First-principles data

1. PtAl2 (space group Fm-3m), Li on Pt's site, rich limits set by the pure elements or spontaneous vacancies, ignoring other compounds: optB86b-vdW on r2SCAN geometries (remark: not checked against measurements) solution energy (Pt-rich, Li from bulk Li) 3.38 eV, solution energy (Al-rich, Li from bulk Li) 0.73 eV
2. clean (111) surface of copper, C atom (bonded to 3 H and N; one of 6 alike) of intact adsorbed Sb(NMe2)3, θ = 1.14 nm⁻²: r2SCAN ΔSCF on r2SCAN+rVV10 geometries (remark: its lab check passed, but had no case like this) core-level C 1s binding energy (from the Fermi level, calibrated to one measured line) 284.95 eV
3. (2×2)-O/Ru(0001), 0.25 ML in hcp hollow sites, band of the bend of CH bonded to two C and Ru (the 5th highest in wavenumber of 5 such; one mode per cell) at the reacting site after the step RuCp2 → C10H9Ru* + H* (RuCp2 dissociates at a C-H bond of a ring), cell area 1.0 nm²: r2SCAN+rVV10 (remark: not checked against measurements; the product may have lower forms) infrared intensity (per cell, field normal to the surface) 2.3 km/mol
4. the reaction Ru(dmbd)(CO)3* → Ru(CH3C(CH2)C(CH2)CH2)(CO)3* + H* on Al-terminated RuAl(100) precovered with 22.3 Ru per nm², 1.61 nm² cell, dmbd: 2,3-dimethylbutadiene: harmonic transition-state theory on rev-vdW-DF2 (remark: this method missed its lab check on clean surfaces' barriers; the search may have missed a lower arrangement of the layer; may be too fast, as any rise to the separated fragments isn't counted) log10 of the reaction probability per collision from the gas (300 °C) 0.0
5. Pb adatom on a free-standing 1H-MoTe2 monolayer containing a single top-layer Te vacancy: rev-vdW-DF2 on r2SCAN+rVV10 geometries (remark: the same calculation in r2SCAN+rVV10 missed its lab check) binding energy (at its deepest site, against the free atom, positive if bound) 3.53 eV, energy relative to the free atom (at the transition state for passing through) 0.57 eV, energy relative to an adatom on the pristine sheet (at its deepest site) -2.38 eV, energy relative to an adatom on the pristine sheet (at the transition state for passing through) 1.71 eV
6. monoclinic zirconium(IV) oxide (space group P21/c, #14), Ga_Zr–Ti_Zr, charge 0, spin 1/2, about C1 symmetry, nucleus: O with 1 Ga at 1.99 Å and 3 Zr at 2.22 to 2.40 Å, 2.59 Å from the atom with the most spin: HSE06 (remark: a lower, rearranged state exists) principal ¹⁷O hyperfine value (smallest in size) -0.54 MHz, principal ¹⁷O hyperfine value (middle in size) -0.68 MHz, principal ¹⁷O hyperfine value (largest in size) -27.9 MHz, core-polarization part of the isotropic ¹⁷O hyperfine coupling 7.52 MHz
7. clean (110) surface of molybdenum, band of the umbrella of CH3 bonded to C (2 modes per cell) at the reacting site after the step AlMe2(OiPr) → AlMe(OiPr)* + Me*, cell area 1.1 nm²: r2SCAN+rVV10 (remark: not checked against measurements; the product may have lower forms) infrared intensity (per cell, field normal to the surface) 7.7 km/mol
8. boron monoarsenide (space group F-43m, #216), [100] tensile test under a steady hydrostatic tensile preload of 2 GPa, otherwise free to deform, stress and strain zeroed after preloading: r²SCAN distance between the B-As neighbours that the load stretches most (at 12.5% tensile strain) 2.158 Å, distance between the B-As neighbours that the load stretches most (at 15% tensile strain) 2.176 Å, distance between the B-As neighbours that the load stretches most (at 17.5% tensile strain) 2.196 Å, distance between the B-As neighbours that the load stretches most (at 20% tensile strain) 2.217 Å, distance between the B-As neighbours that the load stretches most (at 22.5% tensile strain) 2.239 Å, distance between the B-As neighbours that the load stretches most (at 25% tensile strain) 2.261 Å
9. VN (space group P-6m2), Pd migration by the interstitial mechanism: r²SCAN (remark: not checked against measurements) migration barrier (in all three dimensions) 1.06 eV, solution energy at the highest saddle (against bulk Pd) 14.37 eV, energy of the true interstitial above the lowest form, where it takes a host atom's site 0.07 eV, migration barrier as a true interstitial, never resting on a host atom's site 1.62 eV
10. the reaction TiCpCl3* → TiCl3* + (Cp)* on Al-terminated γ-TiAl(110) precovered with 7.3 Cl per nm², 1.37 nm² cell: harmonic transition-state theory on RPBE//rev-vdW-DF2 (remark: the surface itself rearranges; may include the slab's own magnetism; the layer rearranges into a lower form than its reference; the program warned about an electronic state; counts from the reactant's rearranged layer; the search may have missed a lower arrangement of the layer; may include a further rebuilding of the surface; the layer is metastable; a lower path may have been missed; only an estimate, as no saddle converged; may be too fast, as any rise to the separated fragments isn't counted; the reactant is unbound in this method, so this means little) log10 of the forward rate constant in s⁻¹ (200 °C) -17.0, log10 of the forward rate constant in s⁻¹ (300 °C) -11.7, log10 of the forward rate constant in s⁻¹ (400 °C) -8.1
11. reaction Co(iPr-amd)2* → Co(iPr-amd)* + iPr-amd* on Si-terminated CoSi2(111) precovered with 6.1 H per nm², 1.49 nm² cell, iPr-amd: N,N'-diisopropylacetamidinate: r2SCAN+rVV10//rev-vdW-DF2 (remark: the same calculation in rev-vdW-DF2 missed its lab check on clean surfaces' barriers; the barrier may be far too high, as the path may not begin at the reactant's lowest pose; a lower path may have been missed; may be bound too weakly, as this method favours another spin) activation barrier from the adsorbed reactant 0.92 eV
12. ZnS (wurtzite), Ca content 25% of cation sites, cell and ions relaxed to zero stress, single Zn36Ca12S48 SQS cell: HSE06 (remark: this method missed its lab check) calculated band gap (counting any defect levels) 3.37 eV
13. gas-phase abstraction Ru(C6H6)(chd) + Br → Ru(cyclo[CH2CHCHCHCHCH])(C6H6) + HBr, chd: 1,3-cyclohexadiene: transition-state theory with Eckart tunneling on PW6B95-D3(BJ)//ωB97X-D3(BJ) (remark: not checked against measurements; overstated, as the saddle lies below the reactants; the pair may be trapped as a complex) log10 of the rate constant in cm³ molecule⁻¹ s⁻¹ (100 °C, high-pressure limit) -9.6, log10 of the rate constant in cm³ molecule⁻¹ s⁻¹ (200 °C, high-pressure limit) -9.6, log10 of the rate constant in cm³ molecule⁻¹ s⁻¹ (300 °C, high-pressure limit) -9.8, log10 of the rate constant in cm³ molecule⁻¹ s⁻¹ (400 °C, high-pressure limit) -10.1
14. reaction of adsorbed TiCl4 with adsorbed Si to form adsorbed TiCl3 and adsorbed SiCl on Si/Ti-terminated Ti5Si3(0001): RPBE//rev-vdW-DF2 (remark: this method puts whole depositions too far uphill; the program warned about an electronic state) reaction energy (each species adsorbed separately) -0.70 eV
15. initially bare tetragonal SrTiO3(001), TiO2-ended, after adsorbing 5.0 HCl per nm², 1.21 nm² cell: r2SCAN+rVV10 (remark: a rebuilt layer, which a real surface needn't reach; from a provisional projection) mean H-O ICOHP (added H bonded to 1 O) -9.05 eV, mean H-O bond order ICOBI (added H bonded to 1 O) 0.74
16. aqueous [Ge(C2H3O2)2(OH)3]⁻, trigonal bipyramidal, singlet, ligand bound by 2 carboxyl O; ligand, in any protonation state: acetate: B3LYP-D4/C-PCM with no outer waters highest harmonic wavenumber 3793 cm-1
17. zinc telluride (space group F-43m, #216), migration of the F interstitial, path: the lowest for long-range travel, charge -1: PBEsol (remark: not checked against measurements) lowest principal value of the saddle's elastic dipole less the ground state's orientation average (positive if it expands the crystal) -3.0 eV, middle principal value of the saddle's elastic dipole less the ground state's orientation average (positive if it expands the crystal) -2.8 eV, highest principal value of the saddle's elastic dipole less the ground state's orientation average (positive if it expands the crystal) 5.0 eV
18. molybdenite (moly disulfide) (space group P63/mmc, #194), V_Mo–H_i, 2H polytype, at the measured lattice, charge -3, atom: S with 2 Mo at 2.35 to 2.36 Å, 2.5 Å from the defect: r2SCAN ΔSCF (remark: such values missed their lab check, which had only other elements; an unsure alignment) core-level S 2p binding-energy shift (relative to the perfect crystal) -2.42 eV, initial-state part of the S 2p shift (relative to the perfect crystal) -2.17 eV
19. intermediate of the gas-phase ligand exchange Ru(CH3)Cp(CO)2 + AlCl3 → Ru(CH3)Cl(CO)2 + AlCpCl2, spin singlet, original and newly formed bonds coexisting: ωB97M-V//ωB97X-D3(BJ) (remark: not checked against measurements) enthalpy at 298 K relative to the separated reactants -19.9 kJ/mol
20. V_O with added F near the a-Al2O3/a-SiO2 interface, distance from interface 1 into the amorphous SiO2: 1.7 Å: HISS (remark: one site in one model; not checked against measurements) passivation reaction energy (negative if exothermic) exchanging atoms with F2 molecules (Fermi level at mid-gap of amorphous Al2O3) -5.86 eV, passivation reaction energy (negative if exothermic) from HF, releasing 1/2 H2 (Fermi level at mid-gap of amorphous Al2O3) -2.82 eV
21. single germanium vacancy near the boundary between SiO2 and (110) Si0.75Ge0.25 pseudomorphically strained to silicon, 2.6 Å into the Si0.75Ge0.25 from interface 2, at a site bonded to 4 Si, Fermi level at the VBM of Si0.75Ge0.25, against Ge: HISS (remark: one site in one model; not checked against measurements) formation energy (charge -1) 4.85 eV, formation energy (charge -2) 6.09 eV
22. amorphous In-Zn oxide (In:Zn = 1:3), Zn atom (bonded to 4 O; 3.19 Å from the defect) at interstitial H (charge -1; as H on metal; nearest metals In at 1.8 Å, Zn at 2.5 Å, Zn at 2.6 Å, Zn at 2.7 Å and Zn at 3.2 Å): r²SCAN (remark: not checked against measurements; a learned potential made the glass; usually not the lowest form at this charge; without the cell's charged background, about 0.2 eV higher per unit of positive charge; with the core hole its sign may differ) initial-state Zn 1s binding-energy shift (relative to its element's mean in the defect-free film) 0.28 eV, initial-state Zn 1s binding-energy shift (relative to the same atom without the defect) -0.10 eV
23. amorphous InGaZnO4 with a low mass density of 5.53 g cm⁻³, O atom (bonded to 1 In, 1 Ga and 1 Zn; 3.35 Å from the defect) at an O vacancy (charge +2; the missing O was bonded to 1 In, 1 Ga and 2 Zn; nearest metals Zn at 1.5 Å, Ga at 2.3 Å, In at 2.4 Å, Ga at 3.2 Å and Zn at 3.3 Å): HSE06 on r2SCAN geometries (remark: such values missed their lab check; a learned potential made the glass) quadrupole coupling C_Q of ¹⁷O 4.38 MHz
24. organosilicate glass (SiCOH) with one methyl group to each Si (modelled as Si22C22O33H66), reaction Si-CH3 + H2S → Si-SH + CH4 of one molecule with one Si-CH3 bond, lowest found in a search over such bonds: r2SCAN on r2SCAN+rVV10 geometries (remark: the same calculation in r2SCAN+rVV10 missed its lab check on reaction energies; the glass is a bond-switching model) reaction energy (from the free gas and the empty glass, with the by-product removed to the gas, negative if favourable) -0.77 eV
25. elementary step Rh(CH2CHCH2)(CO)2* → Rh(CH2CHCH2)(CO)* + CO* on Rh(211) in the presence of 7.5 preadsorbed CO per nm², surface cell area 1.07 nm²: harmonic transition-state theory on optB88-vdW//rev-vdW-DF2 (remark: the same calculation in rev-vdW-DF2 missed its lab check on clean surfaces' barriers; may be too fast, as any rise to the separated fragments isn't counted) log10 of the reaction probability per collision from the gas (300 °C, if the layer doesn't block it) 0.0
26. m-hafnium(IV) oxide, Al_Hf–W_Hf, charge +1, atom: O with 1 W at 1.90 Å, 2 Hf at 2.14 to 2.20 Å and 1 O at 2.42 Å, 1.9 Å from the defect: PBEsol ΔSCF on r2SCAN geometries (remark: such values missed their lab check) core-level O 1s binding-energy shift (relative to the same site in the perfect crystal) 0.33 eV, core-level O 1s binding-energy shift (relative to the mean over O's sites in the perfect crystal) 0.57 eV
27. a-In-Ga-O (cation ratio In:Ga = 3:1), O atom (of a hydroxyl; neighbours Ga at 2.05 Å (which has 6 O), In at 2.15 Å (6 O); H at 0.973 Å; 0.97 Å from the defect) at interstitial H (charge +1; as a hydroxyl; nearest metals Ga at 2.2 Å, In at 2.6 Å, In at 3.0 Å, Ga at 3.1 Å and In at 3.2 Å): r²SCAN (remark: not checked against measurements; a learned potential made the glass; without the cell's charged background, about 0.2 eV higher per unit of positive charge; with the core hole its sign may differ) initial-state O 1s binding-energy shift (relative to its element's mean in the defect-free film) 0.66 eV, initial-state O 1s binding-energy shift (relative to the same atom without the defect) 1.18 eV
28. cubic rocksalt (B1) AlN with indium and gadolinium substituting 12.5% and 12.5% of the cations, respectively, cell and ions relaxed to zero stress, single Al36In6Gd6N48 SQS cell: r2SCAN+rVV10 (remark: not checked against measurements) lattice constant a 4.294 Å
29. Si–Ge bond cleavage in Si(OH)3-Ge(SiH3)3 (a cluster model of SiGe) by HF2⁻ in aqueous solution, 3 additional explicit water molecules, 1 M etchant, associative mechanism: r2SCAN-D4/SMD//B3LYP-D4 (remark: this method missed its lab check; ωB97M-V's barriers for Ge and SiGe are far above those from measured etch rates) Gibbs energy barrier at 25 °C (largest rise from the reactants or any minimum reached first) 38.5 kJ/mol, log10 of the Eyring rate per bond in s⁻¹ (25 °C, 1 mol/L of etchant) 6.1
30. c-boron nitride, V_B–H_i, charge +1, spin 3/2, about C3v symmetry, nucleus: B with 4 N at 1.55 to 1.56 Å, 3.12 Å from the atom with the most spin, mean of 3 alike: HSE06 (remark: a state with opposed spins is lower; not HSE06's ground state; in a test radical the isotropic part was over 25% off the all-electron value) principal ¹¹B hyperfine value (smallest in size) -0.10 MHz, principal ¹¹B hyperfine value (middle in size) -1.50 MHz, principal ¹¹B hyperfine value (largest in size) -1.55 MHz, core-polarization part of the isotropic ¹¹B hyperfine coupling -0.03 MHz
31. InAl3P4 (space group P-43m, #215), point defect Ru_Al, chemically ordered alloy: DD-RSH-CAM zero phonon line (electron capture at charge +1) 1.59 eV, relaxation energy (electron capture at charge +1) 0.23 eV, mean phonon energy (electron capture at charge +1) 36 meV, lower bound on the Huang Rhys factor (electron capture at charge +1) 6.3, classical barrier to nonradiative capture (electron capture at charge +1) 2.03 eV, emission peak if radiative (electron capture at charge +1) 1.37 eV
32. hydroxylated anatase TiO2(001), with 4.7 terminal OH per nm², reaction O-Ti(NMe2)3* → O-TiH(NMe2)2* + MeN=CH2 (β-hydride elimination; following O-H* + Ti(NMe2)4 → O-Ti(NMe2)3* + HNMe2; the grafted Ti is bonded to one O of the surface), 1.28 nm² cell: transition-state theory on HSE06-D3(BJ)//r2SCAN+rVV10 (remark: not checked against measurements; the products lie above the transition state; the saddle may be that of another motion; the starting surface has a lower form) log10 of the rate constant of crossing the barrier in s⁻¹ (100 °C) -15.6, log10 of the rate constant of crossing the barrier in s⁻¹ (200 °C) -9.6, log10 of the rate constant of crossing the barrier in s⁻¹ (300 °C) -5.6, log10 of the rate constant of crossing the barrier in s⁻¹ (400 °C) -2.8